{"compound": "Mo(C6H6) adsorbed on silicon-terminated Mo3Si(110) after deposition of 17.7 at./nm² of silicon", "system": "slab area 1.35 × 10⁻¹⁴ cm² per cell", "method": "rev-vdW-DF2", "remark": "the search may have missed a lower arrangement of the layer", "closest Mo(ads)–Si(surf) contact [Å]": 2.50, "d_max(Mo-C) within the adsorbate [Å]": 2.35, "r_max(C–C), adsorbate-internal bonds [Å]": 1.43}